Computed values

Rh-Pd compound RhPd (#187), with the lattice vectors of PtPd by PBEsol+SOC → magnetic moment per atom 0.32 Bohr magnetons per atom
GaAl2Ni3Fe3Ta3 (#44) by HISS → magnetic moment per atom 0.50 Bohr magnetons per atom
Mn-Fe-Pt compound MnFe2Pt3 (#10) by TASK (remark: not the ground state) → magnetic moment per atom 1.94 Bohr magnetons per atom
Sc2TiSe4 (Cmmm), on the lattice of Sc2HfSe4 by DFT-HSE06 → magnetic moment per atom 0.19 Bohr magnetons per atom
Heusler AlNi2Ta, with the lattice vectors of TaNi2Ga by DFT-r2SCAN → magnetic moment per atom 0.00 Bohr magnetons per atom
Co2GeS4 (#121) by DFT-PBEsol → magnetic moment per atom 0.00 Bohr magnetons per atom
Mn2Mo (Fmmm) by DFT-PBEsol → magnetic moment per atom 0.79 Bohr magnetons per atom
LaCo2SbAs (Fmm2) by DFT-HSE06 → magnetic moment per atom 0.76 Bohr magnetons per atom
MoBaAsO6 (#149) by DFT-PBEsol → magnetic moment per atom 0.01 Bohr magnetons per atom
CaInVF6 (P312) by DFT-PBEsol → magnetic moment per atom 0.22 Bohr magnetons per atom
strontium zinc copper oxide (Sr2ZnCuO4) (#38) by PBEsol+SOC → magnetic moment per atom 0.12 Bohr magnetons per atom
Mn2La4Ca2ON (#139) by DFT (LDA) → magnetic moment per atom 0.70 Bohr magnetons per atom